First-principles data

Within r²SCAN, RuPd<sub>5</sub>GeSi<sub>2</sub> [Amm2] is found to have an average volume per atom of 14.5 Å³ per atom.
Within SevenNet-l3i5 (machine-learned potential), Hf<sub>2</sub>ZrC<sub>3</sub> [I4/mmm] is found to have an average volume per atom of 12.8 Å³ per atom.
Al3PAsSb [C2221] was studied in r²SCAN, where its average volume per atom equals 24.0 Å³ per atom.
V<sub>4</sub>Co<sub>5</sub>Pd [Cm] was studied in PBEsol, where its average volume per atom equals 11.5 Å³ per atom.